Relaxed structures from a DFT study of an O vacancy near the interface of HfO2 on GaAs(110)

They can include metastable forms and reference structures, such as a clean host or a free molecule. Learned potentials proposed many of the starting structures, and made any amorphous part.

A periodic cell (As96Ga96H8Hf78O155, charge -2), relaxed in HSE06:
433
Lattice="11.3358 12.0234 0 -11.3358 12.0234 0 -0.0142 0.5917 27.5038" pbc="T T T"
As -4.273 12.137 0.014
Ga -3.118 14.299 0.115
Ga 8.219 14.298 0.086
As -10.072 12.129 0.297
As 1.264 12.131 0.291
As -4.428 16.402 0.292
As 6.909 16.4 0.27
As 1.355 4.036 0.445
Ga -8.483 14.066 0.438
Ga 2.854 14.069 0.43
As 1.352 16.061 0.437
Ga -2.631 10.368 0.487
Ga 8.713 10.374 0.476
Ga -2.814 6.155 0.633
As 7.359 8.313 0.649
Ga -8.668 10.15 0.571
Ga 2.671 10.155 0.563
Ga -2.811 18.182 0.638
As 1.298 8.08 0.718
As -3.986 8.308 0.652
As 1.293 20.103 0.713
Ga 2.644 6.031 0.796
Ga 2.642 18.056 0.792
As -1.502 2.175 2.182
Ga -5.464 12.207 2.217
Ga 5.875 12.209 2.192
As -1.505 14.2 2.195
Ga 0.044 0.23 2.401
As -7.006 10.241 2.37
As 4.336 10.241 2.354
Ga 0.038 12.252 2.387
As -7.012 14.14 2.42
As 4.328 14.141 2.406
Ga -5.653 16.198 2.423
Ga 5.686 16.198 2.404
Ga -0.001 4.079 2.463
As 4.342 6.211 2.501
Ga -5.614 8.239 2.511
Ga 5.726 8.238 2.503
Ga 0.001 16.102 2.46
As 4.341 18.232 2.496
As -1.358 6.134 2.563
As -1.357 10.249 2.559
As -1.356 18.155 2.566
As -1.351 22.272 2.551
Ga -0.062 8.2 2.708
Ga -0.059 20.221 2.707
As 7.113 12.193 4.339
Ga -2.788 14.181 4.318
Ga 8.549 14.182 4.3
As 1.496 4.153 4.412
Ga -8.432 10.241 4.41
Ga 2.905 10.239 4.389
As -9.874 12.236 4.427
As -4.226 12.193 4.367
As 1.467 12.236 4.393
Ga 2.955 14.184 4.437
As -4.23 16.171 4.429
As 1.498 16.175 4.406
As 7.109 16.174 4.412
Ga -2.829 6.154 4.513
Ga 2.889 6.186 4.492
As -4.201 8.196 4.503
As 7.14 8.193 4.492
Ga -2.806 10.219 4.523
Ga 8.532 10.22 4.509
Ga -8.384 14.182 4.454
Ga -2.828 18.173 4.515
Ga 2.89 18.208 4.49
As 1.501 8.211 4.554
As 1.502 20.233 4.555
As -1.367 2.182 6.332
As -1.37 14.203 6.347
Ga 0.072 4.173 6.411
As -7.046 10.209 6.44
As 4.297 10.2 6.41
Ga -5.604 12.195 6.403
Ga 0.063 12.209 6.413
Ga 5.727 12.194 6.363
Ga 0.074 16.192 6.404
Ga 5.724 16.197 6.445
As -1.355 6.181 6.468
As 4.314 6.177 6.49
Ga -5.624 8.204 6.494
Ga 0.062 8.192 6.541
Ga 5.715 8.195 6.478
As -1.351 10.199 6.499
Ga -11.274 12.21 6.461
As -7.028 14.187 6.486
As 4.316 14.194 6.463
Ga -5.615 16.187 6.465
As -1.353 18.197 6.468
As 4.313 18.209 6.489
Ga 0.062 20.213 6.541
As -1.348 22.22 6.487
As 7.167 12.183 8.341
As 1.498 4.181 8.402
Ga 2.88 10.199 8.427
As -4.169 12.183 8.391
As 1.466 12.2 8.414
Ga -2.764 14.203 8.39
Ga 8.559 14.207 8.35
As 1.503 16.219 8.388
As 7.148 16.215 8.439
Ga -2.771 6.198 8.476
Ga 2.921 6.177 8.521
As -4.195 8.208 8.485
As 1.492 8.171 8.524
As 7.156 8.185 8.46
Ga -8.45 10.214 8.472
Ga -2.738 10.185 8.535
Ga 8.588 10.182 8.504
As -9.89 12.201 8.502
Ga -8.445 14.181 8.496
Ga 2.887 14.192 8.462
As -4.198 16.193 8.461
Ga -2.769 18.194 8.474
Ga 2.916 18.221 8.519
As 1.485 20.212 8.529
As -1.332 2.204 10.338
Ga 5.714 12.186 10.303
Ga 0.092 4.202 10.388
Ga 5.718 8.205 10.445
As 4.291 10.187 10.412
Ga -5.57 12.192 10.402
As -1.301 14.22 10.358
As 4.317 14.194 10.445
Ga 0.12 16.214 10.389
Ga 5.687 16.216 10.426
As -1.363 6.184 10.477
As 4.333 6.176 10.537
Ga -5.614 8.252 10.498
As -7.076 10.229 10.493
As -1.292 10.168 10.536
Ga 0.093 12.198 10.454
As -7.041 14.165 10.503
Ga -5.619 16.166 10.485
As -1.368 18.186 10.477
As 4.324 18.249 10.537
As -1.323 22.182 10.528
Ga 0.112 8.158 10.566
Ga -11.291 12.201 10.554
Ga 0.08 20.162 10.55
As 7.252 12.194 12.191
Ga 8.502 14.286 12.248
As 1.557 4.169 12.346
As -3.943 12.207 12.26
As 1.587 16.18 12.339
Ga -2.923 6.218 12.388
Ga 2.874 10.234 12.442
As 1.474 12.204 12.444
Ga -2.615 14.281 12.422
As 7.049 16.214 12.447
Ga -2.924 18.23 12.396
As 7.043 8.228 12.477
As -4.213 8.28 12.493
Ga 8.563 10.141 12.517
Ga -8.567 10.2 12.503
Ga 2.969 14.117 12.518
As -4.203 16.161 12.478
Ga 3.004 6.152 12.648
As 1.535 8.133 12.587
Ga -2.61 10.169 12.634
As -9.948 12.221 12.646
Ga -8.405 14.144 12.585
As 1.496 20.122 12.575
Ga 3.008 18.153 12.658
Ga -5.6 12.111 13.941
Ga 5.81 12.106 14.079
As -1.307 2.323 14.19
Ga 0.015 4.481 14.169
Ga 0.015 16.41 14.175
As -0.954 14.135 14.273
As -1.628 6.232 14.427
Ga -0.115 8.205 14.44
As -7.132 10.244 14.403
As -1.621 18.209 14.422
Ga -0.131 20.173 14.416
Ga -5.641 8.257 14.513
Ga 5.638 8.263 14.532
As 4.193 10.281 14.462
Ga -5.627 16.191 14.51
Ga 5.681 16.175 14.53
Ga 11.122 12.215 14.625
As -6.964 14.081 14.552
As 4.328 14.081 14.599
As -1.194 10.335 14.686
As -1.491 22.175 14.657
As 4.307 6.181 14.756
As 4.338 18.221 14.758
Ga 0.811 12.069 14.923
H 8.994 14.388 15.296
O 7.051 11.754 15.419
H -2.015 14.288 15.363
O 1.185 17.143 15.39
O 1.154 5.031 15.476
O -4.857 11.714 15.635
H 6.629 8.456 15.732
H -4.731 8.49 15.764
O 6.999 16.117 15.964
O -4.366 16.18 15.971
O 0.384 20.042 16.327
O 0.4 8.01 16.359
O 0.045 0.735 16.513
Hf -6.992 11.967 16.609
Hf 4.021 12.102 16.62
Hf -3.032 5.592 16.728
Hf -3.05 17.663 16.734
Hf 1.54 6.275 16.845
O -0.354 12.83 16.824
Hf 1.525 18.279 16.841
O -2.702 7.93 17.201
O -2.711 19.918 17.216
O -2.313 3.799 17.305
Hf -1.149 9.133 17.279
Hf 7.084 11.542 17.297
O 5.738 13.179 17.311
Hf -1.138 21.108 17.308
O -4.827 6.289 17.418
Hf -4.16 11.656 17.441
O -2.404 15.868 17.361
O -8.622 10.78 17.467
O -8.295 13.246 17.454
O -5.53 13.259 17.485
O -4.836 18.347 17.458
O 3.221 7.524 17.632
O 5.257 10.544 17.581
O 2.67 10.875 17.637
Hf 6.87 14.842 17.595
O 3.205 19.512 17.634
Hf -0.999 2.313 17.662
O 2.867 4.946 17.741
Hf -4.444 14.932 17.653
O 2.866 16.926 17.698
O -6.001 10.547 17.782
O 8.877 10.639 17.8
O -2.438 10.676 17.819
O 8.478 13.322 17.791
Hf -1.02 14.423 17.757
O -2.883 13.383 17.881
O -6.276 15.841 17.895
O 5.068 15.787 17.85
Hf 4.605 5.972 18.029
Hf 1.172 12.305 18.01
O 0.172 17.539 18.032
Hf 4.605 17.955 17.984
O 0.23 5.562 18.096
Hf -10.072 12.208 18.053
O 1.042 2.465 18.216
O 1.111 14.503 18.195
Hf 3.687 9.363 18.437
Hf 3.175 15.018 18.372
Hf -8.156 15.065 18.388
Hf -7.663 9.314 18.461
O 0.036 22.444 18.61
O -2.632 5.971 18.713
O -0.057 10.512 18.708
O -2.646 18.002 18.757
Hf -3.943 7.581 18.891
Hf -3.932 19.605 18.939
O -0.72 19.975 19.047
O -0.72 7.996 19.05
O 10.782 12.944 19.136
O -6.089 7.754 19.208
O 5.256 7.766 19.249
O -0.532 13.09 19.326
Hf 9.202 11.745 19.532
O -4.107 11.79 19.545
O 7.14 11.792 19.476
Hf -0.814 6.016 19.644
Hf -2.011 11.77 19.569
O 7.116 15.248 19.635
Hf -0.819 17.957 19.648
O -0.957 3.439 19.665
O -4.217 15.296 19.702
O -0.909 15.575 19.748
O 2.118 21.13 19.847
O 2.111 9.13 19.859
O -3.719 9.259 19.885
O 7.65 9.284 19.91
O -9.427 12.705 19.984
O 1.936 12.751 19.965
O 4.335 14.164 20.018
O -6.479 17.272 20.018
O 4.893 17.26 19.972
O 2.222 3.749 20.056
O -7.023 14.181 20.058
O 2.25 15.79 20.057
O -7.154 10.36 20.212
O 4.219 10.368 20.184
Hf 0.115 21.227 20.337
Hf 0.683 2.414 20.421
Hf 0.116 9.232 20.356
Hf 0.73 14.448 20.473
Hf -5.083 10.48 20.667
Hf 6.26 10.493 20.687
O -4.113 6.819 20.8
O -4.124 18.851 20.841
Hf -2.594 3.406 20.897
Hf 5.501 15.492 20.946
O -2.468 13.311 21.028
O 8.869 13.295 20.967
Hf -2.585 15.444 20.961
Hf -5.843 15.493 20.987
O -1.279 22.656 21.027
O 0.645 6.376 21.066
O -1.28 10.649 21.098
O 0.639 18.387 21.054
O -1.958 5.3 21.203
Hf -7.874 12.625 21.245
Hf 3.472 12.623 21.221
O -1.98 17.349 21.248
Hf 5.237 18.839 21.227
Hf 5.227 6.831 21.255
O 3.264 19.1 21.43
O 3.252 7.084 21.456
Hf 2.244 5.16 21.563
O -5.952 12.11 21.633
O 5.392 12.109 21.644
Hf 2.251 17.191 21.563
O -1.308 8.069 21.67
Hf 3.08 9.175 21.711
O -1.3 20.094 21.666
Hf 3.087 21.194 21.722
O -6.083 8.829 21.877
O 5.246 8.844 21.895
O 0.132 1.289 22.076
O 0.877 3.692 22.116
O 0.147 13.328 22.125
O 7.189 16.366 22.093
O 1.105 8.943 22.223
O 0.908 15.728 22.155
O 4.092 16.303 22.242
O -4.147 16.362 22.153
O 1.105 20.956 22.203
O -7.268 16.292 22.274
O -3.86 10.832 22.382
O 7.519 10.882 22.364
O 3.026 11.066 22.54
Hf -3.184 6.269 22.551
O -8.314 11.062 22.558
O -8.47 13.885 22.607
O 2.883 13.892 22.58
Hf -3.201 18.299 22.595
Hf -2.166 9.594 22.739
O -5.438 14.346 22.733
O 5.915 14.35 22.71
Hf -2.159 21.62 22.713
O -2.045 3 22.828
Hf 9.635 12.93 22.837
Hf -1.69 12.944 22.881
O -2.032 15.043 22.889
Hf 0.183 7.261 23.042
Hf 0.176 19.284 23.038
O -5.487 6.518 23.16
O -5.494 18.548 23.189
O -3.611 8.264 23.323
O -3.62 20.316 23.327
O 1.757 5.901 23.382
Hf -5.104 12.278 23.414
Hf 6.239 12.29 23.421
O 1.767 17.947 23.381
O -1.37 6.074 23.598
O -1.376 18.105 23.625
Hf 0.933 2.409 23.733
O -1.334 11.159 23.809
Hf 0.936 14.437 23.77
O -1.31 23.178 23.769
Hf -5.547 8.66 23.894
Hf 5.776 8.661 23.917
O -7.83 8.845 23.939
O 3.505 8.864 23.95
O 7.897 13.179 24.047
Hf -7.137 15.06 23.985
Hf 4.208 15.067 23.953
Hf -3.767 15.213 24.024
Hf 7.576 15.217 23.982
O -3.452 13.172 24.058
O -1.105 8.611 24.179
O -1.105 20.641 24.168
O -5.834 10.608 24.31
O 5.519 10.614 24.309
O -3.545 5.329 24.452
Hf -7.943 11.372 24.547
Hf 3.396 11.372 24.532
O -6.771 12.973 24.502
O 4.564 12.98 24.489
O -3.552 17.359 24.497
O -0.643 1.453 24.597
O -0.637 13.48 24.643
O -9.639 12.439 24.662
O 1.699 12.435 24.659
O 2.391 3.223 24.843
O 3.982 5.04 24.802
O 2.416 15.249 24.846
O 3.99 17.073 24.774
O 0.158 4.248 24.905
O 0.17 16.269 24.911
O -5.439 15.571 25.034
O 5.904 15.572 25.003
O 0.867 7.29 25.161
Hf -5.546 17.717 25.199
Hf 5.8 17.717 25.165
O 0.863 19.317 25.162
Hf 2.006 5.258 25.284
O 0.941 9.877 25.336
Hf 2.018 17.286 25.276
O 0.944 21.904 25.326
Hf -1.548 5.107 25.352
Hf -0.05 11.676 25.398
Hf -1.54 17.125 25.37
Hf -0.053 23.703 25.375
O -5.653 7.631 25.544
O 5.671 7.634 25.568
Hf 2.531 8.547 25.669
Hf 2.532 20.566 25.66
O -2.539 3.39 25.768
O -2.537 15.412 25.797
Hf -0.612 8.578 26.073
Hf -0.613 20.605 26.062
O -7.935 10.313 26.307
O 3.401 10.324 26.3
O 3.096 6.778 26.416
O 3.099 18.799 26.41
O -1.601 6.784 26.562
O -1.331 10.433 26.605
O -1.598 18.81 26.568
O -1.333 22.464 26.586
H -7.438 14.639 26.785
H 3.903 14.635 26.782
H -4.898 8.836 26.958
H 6.449 8.84 26.954
As 7.055 12.727 27.496
